{"compound": "3C-SiC", "system": "Se incorporated on the C sublattice (Se_C), in its lowest form at each charge", "method": "DD-r2SCAN", "remark": "not checked against measurements", "one third of the trace of the isotropic elastic dipole tensor, Tr(P)/3, in the +2 charge state with the Fermi energy at the valence-band edge (positive if the defect expands the lattice) [eV]": 19.5}
{"compound": "clean (111) surface of copper", "system": "C atom (in C5O5W; bonded to O and W; one of 3 alike) of reacted W(CO)6 (split into C5O5W (on Cu) and CO (on Cu)), coverage 1.14 per nm²", "method": "r2SCAN ΔSCF on r2SCAN+rVV10 geometries", "remark": "its lab check passed, but had no case like this; other products may be lower", "Fermi-referenced C 1s XPS binding energy calibrated to a single measured peak [eV]": 286.02}
{"compound": "quartz (SiO2)", "space_group": "P3221, No. 154", "system": "Fe incorporated on the Si sublattice (Fe_Si), charge -1, spin 5/2, about C2 symmetry, nucleus: Si with 4 O at 1.58 to 1.63 Å, 3.14 Å from the atom with the most spin, mean of 2 alike", "method": "PBEsol on HSE06 geometries", "remark": "the isotropic part lacks core polarization", "isotropic HFCC of ²⁹Si [MHz]": -7.33, "axial component b of the ²⁹Si hyperfine tensor (A∥ = a + 2b) [MHz]": -0.75}
{"compound": "bare W(110)", "system": "reaction SiH2(NEt2)2 → SiH(NEt2)2* + H* (SiH2(NEt2)2 = bis(diethylamino)silane) at a full inhibitor layer of aniline (bound by aniline → C6H6N* + ½ H2; 2.0 per nm²), 1.48 nm² cell", "method": "rev-vdW-DF2//r2SCAN+rVV10", "remark": "not checked against measurements", "reaction energy with the products still adsorbed, referenced to the separated reactants [eV]": -2.14}
{"compound": "HfSi", "space_group": "Pnma, No. 62", "system": "0.2 at.% excess Si", "method": "PBEsol + transition-state theory with r2SCAN vibrations", "remark": "the same calculation in r2SCAN missed its lab check on diffusion in compounds; a lower path may exist", "local Arrhenius slope −kB ∂ln D/∂(1/T) at 300 °C for net-transport, non-tracer D of Hf along c [eV]": 3.86, "base-10 logarithm of the net-transport diffusion coefficient of hafnium along [001], as distinct from its tracer value, in cm²/s at 100 °C": -57.2, "base-10 logarithm of the net-transport diffusion coefficient of hafnium along [001], as distinct from its tracer value, in cm²/s at 300 °C": -39.0, "base-10 logarithm of the net-transport diffusion coefficient of hafnium along [001], as distinct from its tracer value, in cm²/s at 400 °C": -33.9}
{"compound": "amorphous In-Ga-Zn-O (In:Ga:Zn = 5:1:3)", "system": "O atom (bonded to 1 Ga and 2 Zn; 2.67 Å from the defect) at an O vacancy holding two H (charge 0; as two H on metals; the missing O was bonded to 2 In and 1 Zn; nearest metals In at 2.1 Å, In at 2.1 Å, Zn at 2.2 Å, In at 3.2 Å and Zn at 3.2 Å)", "method": "r2SCAN meta-GGA", "remark": "not checked against measurements; a learned potential made the glass; with the core hole its sign may differ", "O 1s binding energy shift in the initial-state approximation, relative to the O mean in the pristine film [eV]": 0.39, "initial-state O 1s core-level binding energy shift relative to the same atom in the defect-free structure [eV]": -0.29}
{"compound": "(2×2)-O/Ru(0001) (0.25 ML, hcp hollow)", "system": "N atom (in C2H6NSi; bonded to 2 C and Si) of reacted SiH3(NMe2) (split into C2H7NSi (on Ru) and 2 × H (on Ru)), coverage 0.99 per nm²", "method": "RPBE ΔSCF on r2SCAN+rVV10 geometries", "remark": "its lab check passed, but had no case like this; other products may be lower", "Fermi-referenced N 1s XPS binding energy calibrated to a single measured peak [eV]": 398.66}
{"compound": "SiCl4 adsorbed on the bare (111) surface of Ge in a (2×2) adatom plus rest-atom reconstruction", "system": "coverage 0.60 per nm², intact", "method": "r2SCAN+rVV10", "remark": "at best metastable, as a reacted form is lower in r2SCAN+rVV10", "E_def(surface) [eV]": 0.00, "deformation energy of the adsorbate [eV]": 0.00, "interaction energy of the deformed adsorbate and surface [eV]": -0.48, "E_ads,nl (nonlocal dispersion part of the adsorption energy) [eV]": -0.32, "adsorption ΔZPE [eV]": 0.01, "highest harmonic vibrational frequency of the adsorbate [cm^-1]": 613}
{"compound": "SiH3N(CH3)2 adsorbed on Si-terminated ZrSi2(021) (axes c < a < b)", "method": "rev-vdW-DF2", "maximum Si-H bond length within the adsorbate [angstrom]": 1.63}
{"compound": "hydroxylated (-111) face of monoclinic-phase HfO2 with singly coordinated OH at 2.3 nm⁻² and bridging OH at 2.3 nm⁻²", "system": "band of the Hf-O stretch of OH bonded to Hf (mixed with the torsion of OH bonded to Hf; one mode per cell) at the reacting site before the step OH* + aniline → NHPh* + H2O, 1.3 nm² cell", "method": "r2SCAN+rVV10", "remark": "not checked against measurements", "IR band intensity per simulation cell (electric field along the surface normal) [km/mol]": 2.7}
{"compound": "ZrO2:Sc (Pca2₁, 6.25% cation-site substitution, 1.56% of O sites vacant for charge balance)", "system": "(001) film at -2% biaxial strain, one quasi-random Zr30Sc2O63 cell, uniform polarization reversal with the polar and spacer layers swapping roles", "method": "r2SCAN meta-GGA", "remark": "the same calculation in r2SCAN+rVV10 missed its lab check; real films switch at far lower fields", "homogeneous-switching coercive field from the path's steepest slope, forward [MV/cm]": 8.3, "intrinsic coercive field from the maximum slope of the switching path, backward [MV/cm]": 7.0}
{"compound": "AlN", "system": "Fe in an interstitial position (Fe_i), charge +2", "method": "GGA-PBEsol", "on-site spring constant k_min of iron in the most compliant direction [eV/Å²]": 20.3, "intermediate principal on-site spring constant k_mid of iron [eV/Å²]": 28.7, "Fe self-force constant along the stiffest principal axis [eV/Å²]": 28.7}
{"compound": "amorphous In-Ga-Zn-O (In:Ga:Zn = 3:2:1)", "system": "O atom (bonded to 2 In and 1 Ga; 1.89 Å from the defect) at interstitial H (charge +1; as a hydroxyl; nearest metals Ga at 2.4 Å, In at 2.6 Å, Zn at 2.6 Å, Ga at 2.8 Å and In at 3.1 Å)", "method": "r2SCAN meta-GGA", "remark": "such values missed their lab check; a learned potential made the glass", "¹⁷O quadrupole coupling constant (C_Q) [MHz]": 4.02, "electric field gradient asymmetry parameter": 0.67}
{"compound": "L10 PdZn", "method": "optB88-vdW//rev-vdW-DF2", "remark": "not checked against measurements; counts from a falsely ferromagnetic state of an element", "Gf at 200 °C (harmonic phonon calculation) [eV atom⁻¹]": -0.544, "Gf at 300 °C (harmonic phonon calculation) [eV atom⁻¹]": -0.541, "Gf at 400 °C (harmonic phonon calculation) [eV atom⁻¹]": -0.537}
{"compound": "InGaZnO4 (space group R3m) doped with 3.1×10²¹ cm⁻³ W on 25% of the Zn sites", "system": "crystal with Ga and Zn in separate layers, periodic array of neutral dopants, at the undoped r2SCAN lattice, site symmetry m, no spin-orbit coupling", "method": "r2SCAN meta-GGA", "remark": "not checked against measurements; another form is close in energy, and other methods may prefer it; its carriers are neither clearly free nor bound; the valence band edge is ill-defined", "mean energy of the lowest majority-spin W d level in the conduction band (above the valence band edge) [eV]": 2.50, "bottom of the lowest majority-spin W d level in the conduction band (above the valence band edge) [eV]": 1.89, "top of the lowest majority-spin W d level in the conduction band (above the valence band edge) [eV]": 3.59, "occupancy of the lowest majority-spin W d resonance in the conduction band [%]": 100, "share on W of the lowest majority-spin W d level in the conduction band [%]": 67}
{"compound": "dissociation of adsorbed N2H4 into 2 adsorbed NH2 on Rh(111) at a Cl precoverage of 4.0 nm⁻²", "system": "1.01 nm² cell", "method": "harmonic transition-state theory on RPBE//rev-vdW-DF2", "remark": "any barrier to entering the layer is left out", "log₁₀ of the reaction probability per gas-surface collision at 300 °C, without blocking by the layer": -3.0}
{"compound": "gaseous AlH3(NEtMe2)", "system": "name: (ethyldimethylamine)trihydridoaluminium (DMEAA)", "method": "ωB97M-V//ωB97X-D3(BJ)", "remark": "not checked against measurements", "ionisation energy (vertical) [eV]": 9.67, "adiabatic ionization potential [eV]": 8.48}
{"compound": "bare Ta(110)", "system": "ordered monolayer of the carboxylic acid C9H18O2 (R-COOH → RCOO* + ½ H2, R = octyl), 5.21 molecules per nm², 2 per cell", "method": "rev-vdW-DF2", "remark": "not checked against measurements; a carboxylate has bent over, and binds through its carbon too", "monolayer formation energy per molecule from the uncoated substrate and the vapor (negative values favorable) [eV]": -3.47, "area-normalized reaction energy with respect to the uncoated substrate and the vapor (negative values favorable) [eV/nm²]": -18.1}
{"compound": "reaction Co(acac)3* → Co(acac)2* + acac* on Co/Si-terminated CoSi(100)", "system": "acac: acetylacetonate", "method": "harmonic transition-state theory on optB88-vdW//rev-vdW-DF2", "remark": "the same calculation in rev-vdW-DF2 missed its lab check on barriers; no saddle, and the path may rise further", "log10 of the forward rate constant in s⁻¹ at 200 °C": 5.0, "log10 of the forward rate constant in s⁻¹ at 300 °C": 6.6, "log10 of the forward rate constant in s⁻¹ at 400 °C": 7.6, "log10 of the site-normalized backward rate constant in s⁻¹ at unit coverages, 300 °C": -8.0, "log10 of the reactive sticking coefficient at 300 °C": 0.0}
{"compound": "zeta-Nb2O5", "system": "S incorporated on the O sublattice (S_O), on the 8f site with 2 Nb neighbours at a mean 1.94 Å", "method": "HSE06 hybrid DFT", "remark": "the host's gap is unsure", "(+4/0) level relative to the valence band maximum [eV]": 2.73, "(+4/0) level's depth below the conduction band minimum [eV]": 1.44}
{"compound": "Al_3 cluster on the clean InP(110) surface", "system": "lowest form found, unreacted with the surface", "method": "GGA-PBEsol", "remark": "the same calculation in r2SCAN+rVV10 missed its lab check; may include a change of the surface itself; the flat form isn't level", "binding energy per atom relative to isolated adatoms (positive = bound) [eV]": 0.30, "energy cost of splitting off one atom as an isolated adatom [eV]": 0.64, "energy per metal atom referenced to the bulk phase of the metal [eV]": 0.82, "mean adsorption energy per atom relative to free atoms (positive = exothermic) [eV]": 2.99}
{"compound": "H-passivated Si(100)-2×1 with each dimer atom bonded to one H", "system": "Si3H8 adsorbed, 1.18 nm² cell", "method": "transition-state theory on rev-vdW-DF2//r2SCAN+rVV10", "remark": "not checked against measurements", "log10 of the rate coefficient for molecular desorption in s⁻¹ at 150 °C": 12.8}
{"compound": "amorphous In-Ga-Zn-O (In:Ga:Zn = 3:1:2)", "system": "O atom (bonded to 1 In and 2 Ga; 3.87 Å from the defect) at interstitial H (charge +1; as a hydroxyl; nearest metals Zn at 2.2 Å, Ga at 2.5 Å, Ga at 2.8 Å, Zn at 2.8 Å and In at 3.0 Å)", "method": "r2SCAN meta-GGA", "remark": "such values missed their lab check; a learned potential made the glass; the sign means little, as η is near 1", "¹⁷O quadrupole coupling constant (C_Q) [MHz]": -4.74, "electric field gradient asymmetry parameter": 0.91}
{"compound": "the reaction CHCCCHO* → CCCHO* + CH* on Mo(110)", "method": "r2SCAN+rVV10//rev-vdW-DF2", "remark": "the same calculation in rev-vdW-DF2 missed its lab check", "forward activation barrier from the adsorbed reactant [eV]": 0.74}
{"compound": "N at the S site of a free-standing 2H-phase Janus MoSSe monolayer", "method": "rev-vdW-DF2", "remark": "such values missed their lab check", "(+1/0) level relative to the valence band maximum [eV]": -0.03, "donor ionization energy (+1/0) [eV]": 1.64, "(+1/0) charge transition level relative to the vacuum level [eV]": -5.89, "acceptor ionization energy (0/-1) [eV]": 0.87, "(0/-1) level's depth below the conduction band minimum [eV]": 0.75, "(0/-1) charge transition level relative to the vacuum level [eV]": -4.99}
{"compound": "gas-phase reaction Ru(EtCp)Me(CO)2 + NH3 → Ru(EtCp)(NH2)(CO)2 + CH4", "method": "r2SCAN-D4//PBE0-D3(BJ)", "remark": "not checked against measurements; the barrier from the reactants' complex may be much higher", "enthalpy of activation at 298 K (one step, relative to separated reactants) [kJ mol⁻¹]": 201.0}
{"compound": "bare monoclinic-phase ZrO2 (-111) substrate", "system": "surface Zr atom (bonded to 5 O, and to 2 F of the adsorbate; 0.8 Å below the adsorbate-free surface's top heavy atom) beside reacted ClF3 (split into ClF (on O and Zr) and 2 × F (on Zr)), coverage 0.75 per nm²", "method": "r2SCAN ΔSCF on r2SCAN+rVV10 geometries", "remark": "its lab check passed, but had no case like this; other products may be lower; less sure for a transition metal in a compound", "Zr 3d5/2 CLS relative to the substrate component [eV]": 0.21, "Zr 3d5/2 XPS shift due to initial-state effects, measured from the substrate's own peak [eV]": -0.07, "final-state (screening) contribution to the Zr 3d5/2 binding energy shift from the substrate line [eV]": 0.28}
{"compound": "reaction Al(N(CH3)2)Cl* → Al(N(CH3)2)* + Cl* on Al-terminated θ-CuAl2(001)", "method": "rev-vdW-DF2", "remark": "this method puts whole depositions too far uphill", "ΔE of reaction with adsorbates at infinite separation [eV]": 0.51}
{"compound": "O-deficient site (V_O) with added N close to the a-Al2O3/a-InGaZnO4 interface", "system": "1.6 Å into the amorphous InGaZnO4 from interface 2", "method": "HISS", "remark": "one site in one model; includes a wider rearrangement of the stack; a lower structure may be missing; not checked against measurements", "binding energy with respect to atomic N (positive = exothermic binding), q = +2 → +2 [eV]": 0.98}
{"compound": "zinc-blende AlAs", "space_group": "F-43m", "system": "O on As's site, charge +1, O relaxed off the site, no free-carrier scattering", "method": "PBEsol (partly with r2SCAN force constants) + T-matrix and Boltzmann transport", "remark": "the same calculation in r2SCAN missed its lab check on dopants that give free carriers; the defect's scattering is probably a little low", "κ_lat(300 K) at a defect concentration of 1×10¹⁷ cm⁻³ [W/m·K]": 70.3, "lattice component of the thermal conductivity at 300 K with 1 × 10¹⁸ defects per cm³ [W/m·K]": 68.5, "lattice thermal conductivity κl (300 K, 1e19 defects/cm³) [W/m·K]": 55.7, "kph (300 K, defect conc. 1e20 cm⁻³) [W/m·K]": 26.4, "lattice part of the thermal conductivity at 300 K with 1 × 10²¹ defects per cm³ [W/m·K]": 9.22}
{"compound": "MnCl2 (10-14) surface", "system": "reaction Mn* + 2 Cl* + 2 CH4(g) → Mn vacancy + Mn(CH3)2(g) + 2 HCl(g) at a top Mn atom (originally bonded to 5 Cl), 1.58 nm² cell", "method": "HSE06-D3(BJ)//r2SCAN+rVV10", "remark": "r2SCAN+rVV10 missed its lab check on which materials etch", "overall reaction energy per atom removed [eV]": 7.33}
{"compound": "P42/nmc-phase Hf0.5Zr0.5O2 with 12.5% P cation substitution compensated by vacancies on 3.12% of the cation sites", "system": "stress-free, one quasi-random Zr14Hf13P4O64 cell", "method": "r2SCAN+rVV10", "remark": "the tetragonal cell is distorted, and is tetragonal only on average", "calculated density [g/cc]": 7.382, "effective phonon frequency of the polar modes [cm^-1]": 275}